Computed values

[optB88-vdW//rev-vdW-DF2] the reaction CH3F* → CH3* + F* on Rh(111) (remark: the same calculation in rev-vdW-DF2 missed its lab check; only an estimate, as no saddle converged): intrinsic activation energy of the surface step, from the adsorbed reactant = 1.04 eV, transition-state level on the energy profile, with the gas-phase reactant as zero = 0.74 eV
[optB88-vdW//rev-vdW-DF2] the reaction cyclo[C(CH)CH(O)CHCCCH]* → CHCCHCCCHCHO* on Ru(10-11) (remark: the same calculation in rev-vdW-DF2 missed its lab check): intrinsic activation energy of the surface step, from the adsorbed reactant = 1.03 eV